Simulation summary

When CsCl-type LaAg in Pm-3m (r2SCAN structure) is calculated with PBEsol (remark: the lattice has imaginary phonons at 295 K in one or more functionals), the product ρλ of resistivity and mean free path (constant mean free path) is 11.0 ×10⁻¹⁶ Ω m².
When a Si atom (bonded to 3 O at 1.58 to 1.76 Å and 1 C at 1.85 Å; 3.3 Å from the defect's centre; 0.8 Å into the amorphous SiO2 from the interface) at interstitial C (charge +2; 0.7 Å into the amorphous SiO2 from the interface) in a stack of SiO2-covered 4H-SiC(11-20) is calculated with HSE06 (remark: one small model of the interface; atoms move off their sites), the intrinsic-atomic-orbital (IAO) charge of Si (ground state) is 1.63 e.
We ran LDA on the polar Pca2₁ phase of HfO2 with 3.12 cat.% Be and compensating vacancies on 1.56% of O sites (zero stress, one Hf31BeO63 special quasirandom structure (SQS)) (remark: not checked against measurements) and found that its lattice constant a is 5.182 Å, its lattice constant b is 4.992 Å and its lattice constant c is 4.987 Å.
When slip on (010) with slip vector [100] in TiSi (titanium monosilicide) in Pnma (1.82 Å separation of the atomic planes across the slip cut, lattice constants a > c > b) is calculated with RPBE on r²SCAN geometries (remark: not checked against measurements), the unstable stacking fault energy (relaxed only along the normal) is 2077 mJ/m².
When the reaction GaCl3(g) + H* → GaCl2* + HCl(g) (exchange with a surface group; the molecule's Cl atom bonds to the surface group's H atom, and the rest of the molecule stays on the surface) at a surface Al atom on AlN(0001):H (H adatoms at 0.75 per surface atom, 1.00 nm² cell) is calculated with RPBE//r²SCAN+rVV10 (remark: not checked against measurements), the activation barrier (from the adsorbed state) is 1.57 eV and the transition-state energy (relative to the separated reactants) is 0.53 eV.
We ran r²SCAN on a Ga atom (bonded to 5 O; 3.37 Å from the defect) at an O vacancy holding two H (charge 0; as two H on metals; the missing O was bonded to 3 Ga; nearest metals Ga at 1.7 Å, Ga at 1.9 Å, Ga at 2.1 Å, Ga at 2.9 Å and Ga at 3.2 Å) in Ga2O3 in the amorphous phase (remark: not checked against measurements; a learned potential made the glass; with the core hole its sign may differ) and found that its initial-state Ga 1s binding-energy shift (relative to its element's mean in the defect-free film) is -0.11 eV and its initial-state Ga 1s binding-energy shift (relative to the same atom without the defect) is 0.07 eV.
When the gas-phase reaction WCl5 + Si(NH2)4 → W(NH2)Cl4 + SiCl(NH2)3 (second reactant: a molecular model of an amino group; surface modeled: silicon nitride) is calculated with ωB97X-D3(BJ), the W-Cl distance (reacting bond in the first reactant) is 2.30 Å, the W-Cl Mayer bond order (reacting bond in the first reactant) is 1.10, the Hirshfeld charge on the W in the first reactant is 0.51 e, the Si-N distance (reacting bond in the second reactant) is 1.72 Å, the Si-N Mayer bond order (reacting bond in the second reactant) is 1.18 and the Hirshfeld charge on the Si in the second reactant is 0.46 e.
We ran PBE0-D3(BJ)//ωB97X-D3(BJ) on the gas-phase dissociative ionization e⁻ + GeCl3(SMe) → GeCl2(SMe)⁺ + Cl + 2 e⁻ (remark: not checked against measurements) and found that its thermochemical threshold energy at 0 K is 11.38 eV.